Computed values

Pca2_1 HfO₂ (110) slab in vacuum (8 cation layers), polar axis c, with 3 HCl taken up on each face per 36 Å² cell by r2SCAN+rVV10 (remark: not checked against measurements; some molecules are loosely bound and turn easily; sensitive to the arrangement of H) => average bond length d_avg in cation layer 7 counted from the side where the vacuum level is higher 2.141 angstrom, average bond length d_avg in cation layer 8 counted from the side where the vacuum level is higher 2.208 angstrom
an isolated pair of neutral Ne and Si atoms, lowest electronic state found, relative to the separate atoms by scalar-relativistic PBE0 (remark: not checked against measurements) => V(r = 0.8 Å) 85.93 eV, V(r = 0.9 Å) 50.37 eV, V(r = 1 Å) 30.15 eV, V(r = 1.1 Å) 18.50 eV, V(r = 1.2 Å) 11.67 eV, V(r = 1.3 Å) 7.567 eV
a-InGaZnO (In:Ga:Zn = 5:1:6), Zn atom (with a share of the trapped electrons; neighbours O at 1.97, 2.04 and 2.05 Å; nearest metal In at 2.73 Å; 5.01 Å from the defect) at interstitial H (charge -1; as a hydroxyl; nearest metals Zn at 2.3 Å, In at 2.6 Å, In at 2.8 Å, Zn at 2.9 Å and In at 2.9 Å) by r2SCAN meta-GGA (remark: a learned potential made the glass; it may ionize in a larger cell; metals trap two of the electrons, and in HSE06 such forms are almost never as stable as charge +1) => s-electron gain inside the atomic sphere vs. the same atom with no defect 0.05
P-4m2 Si₃Ge with 2.5×10²⁰ Bi atoms/cm³ occupying 0.694% of the Si positions, ordered alloy, periodic array of neutral dopants, site beside 2 Si and 2 Ge, at the undoped r2SCAN lattice, site symmetry mm2 by r2SCAN meta-GGA (remark: not checked against measurements; another form is close in energy, and other methods may prefer it) => change in the Fermi level's height above the CBM on including SOC (rigid bands of the undoped host filled with as many electrons) 0.000 eV
reaction dmap* → CH3N(CH3)CH2C(CH3)O* + H* on Ni/Si-terminated NiSi(111) precovered with 10.4 O per nm², 1.16 nm² cell, dmap: 1-dimethylamino-2-propoxide by harmonic transition-state theory on optB88-vdW//rev-vdW-DF2 (remark: the same calculation in rev-vdW-DF2 missed its lab check on clean surfaces' barriers; the surface itself rearranges; the layer rearranges into a lower form than its reference; the layer has a lower arrangement that the search missed; the search may have missed a lower arrangement of the layer; may include a further rebuilding of the surface; may be too fast, as any rise to the separated fragments isn't counted) => log10 of the reverse rate coefficient in s⁻¹ per surface site at 300 °C, for unit coverages of the reacting species -2.2
gas-phase dissociative electron attachment e⁻ + ZnEt(OtBu) → Zn(OtBu) + C2H5⁻ by B2GP-PLYP-D3(BJ)//ωB97X-D3(BJ) (remark: not checked against measurements) => thermochemical threshold E_th(0 K) 3.25 eV
Ta at the Σ11 (332)[1-10] symmetric tilt grain boundary in bcc Mo, one solute atom per 0.93 nm² by r2SCAN meta-GGA (remark: only its sign was checked against measurements) => Rice-Wang strengthening energy per solute atom (positive = strengthening, negative = embrittling), solute in its most stable site on either fracture surface 0.11 eV, change in the Griffith work of interfacial separation due to the solute (most stable site on either fracture surface) 0.02 J/m^2
baddeleyite-type (P21/c) HfO₂ with 6.25% Mo substitution and 3.12% charge-compensating vacancies, both as a share of cation sites, stress-free, one quasi-random Hf29Mo2O64 cell by r2SCAN+rVV10 => effective coordination number of Mo 4.9, mean bond distance of Mo to its bonded neighbours 1.898 angstrom, effective coordination number of Hf 6.7, mean bond distance of Hf to its bonded neighbours 2.123 angstrom, effective coordination number of O 3.3, mean bond distance of O to its bonded neighbours 2.105 angstrom